Simulation summary

r²SCAN with half a core hole gives an O atom (neighbours In at 2.07 Å (which has 6 O), In at 2.10 Å (5 O), In at 2.12 Å (5 O); 2.43 Å from the defect) at an O vacancy (charge +2; the missing O was bonded to 2 In, 1 Ga and 1 Zn; nearest metals Zn at 2.2 Å, In at 2.5 Å, In at 2.6 Å, Ga at 3.0 Å and Ga at 3.3 Å) in InGaZnO4 (amorphous, low density, 5.53 g/cm³) (remark: such values missed their lab check; a learned potential made the glass; includes a lasting rearrangement of the glass) an O K-edge onset energy relative to that of the same atom in the defect-free cell of -0.71 eV and an O K-edge XAS centroid shift vs. the same atom in the defect-free structure of -0.20 eV.